Calculated properties

1. Cu self-diffusion along the coincidence interface of Cu(111) with C-terminated 3C-SiC(-1-1-1), matched at 13:9 surface cells, rotated by 13.9°, SiC strained by -1.4% and -1.4%: RPBE (remark: the same calculation in r2SCAN missed its lab check; an idealized interface; may depend on the cell's width) self-interstitial migration barrier along [-101] (Cu) 0.55 eV, self-interstitial migration barrier along [1-21] (Cu) 0.55 eV
2. Cu self-diffusion along the Σ9 (111)/(-1-15)[1-10] asymmetric tilt grain boundary in fcc Cu: PBEsol (remark: the same calculation in r2SCAN missed its lab check; may depend on the cell's width) self-interstitial migration barrier along [11-2] (Cu) 1.47 eV